## orthorhombic K2AgP (Cmcm, orthorhombic)
HSE06 results
theoretical minimum direct band gap: 1.93 eV

## Ni2Ir3Pt2Be2 (I4/mmm), (001) surface
PBE results
specific surface energy: 1.7 J/m2

## trigonal YOF (P-3m1, trigonal)
r2SCAN+rVV10 results
mass density: 5.18 g cm⁻³
energy relative to competing phases: 28 meV per atom
atomisation energy per atom: 6.93 eV per atom
measured: YOF (rhombohedral, R-3m): density 5.23 g/cm³ (powder, X-ray density, X-ray diffraction)

## SiC: 4H-SiC with 1 C and 1 N added, and 2 Si removed, structure 91e0d0
r2SCAN results
energy change from the start: -0.76 eV

## In2O3: In2O3 with 3 O and 1 H added, in charge state −1, structure c33838
PBEsol results
energy change from the start: -0.10 eV

## La2CeO5 (R-3m)
r2SCAN results
cell volume per atom: 15 A^3/atom

## cubic Ba2ZnMoO6 (Fm-3m, cubic)
r2SCAN results
net spin moment: 0.0 Bohr magnetons per atom

## orthorhombic La2Ru2Al (Immm, orthorhombic), (001) surface
r2SCAN results
E_vac − EF: 2.3 eV

## Ca6InSbO2 (Fm-3m)
r2SCAN results
net spin moment: 0.0 Bohr magnetons per atom

## high-k/metal gate stack of TiN over 1.9 nm HfO2 over 0.7 nm SiO2 with 3 N incorporated in the oxygen plane and 4 Ga in the contact plane
Tsu-Esaki tunnelling with the PBEsol/HSE06 barrier and PBEsol band mass results
common logarithm of the gate leakage current per unit area: -5.64 A/cm²

## Ta8Nb2Hg4C5 (P-3m1)
r2SCAN results
net spin moment: 0.0 Bohr magnetons per atom

## SiO2 molecular sieve of framework type CFI (380 K, 3 bar)
PBE-D3(BJ) results
energy with respect to the quartz polymorph: 9.08 kJ/mol per T